Formula, Case, Method, Remark, Core-level Ga 2p binding-energy shift (relative to its element's mean in the defect-free film) [eV]
amorphous gallium zinc oxide with an atomic Ga:Zn ratio of 1:2, "Ga atom (neighbours O at 1.82, 1.88 and 1.89 Å; H at 1.57 Å; nearest metal Zn at 3.15 Å; 1.57 Å from the defect) at interstitial H (charge -1; as H on metal; nearest metals Ga at 1.6 Å, Zn at 2.9 Å, Zn at 3.1 Å, Ga at 3.2 Å and Zn at 3.4 Å)", HSE06 ΔSCF on r2SCAN geometries, "not checked against measurements; a learned potential made the glass; usually not the lowest form at this charge; without the cell's charged background, about 0.2 eV higher per unit of positive charge", -0.55
Ga₂O₃ in the amorphous phase, "Ga atom (with a share of the trapped electrons; neighbours O at 1.89, 1.89 and 1.93 Å; nearest metal Ga at 2.54 Å; 4.1 Å from the defect) at interstitial H (charge -1; as a hydroxyl; nearest metals Ga at 2.4 Å, Ga at 2.5 Å, Ga at 2.7 Å, Ga at 2.7 Å and Ga at 2.8 Å)", HSE06 ΔSCF on r2SCAN geometries, "not checked against measurements; a learned potential made the glass; metals trap two of the electrons; without the cell's charged background, about 0.2 eV higher per unit of positive charge", -1.06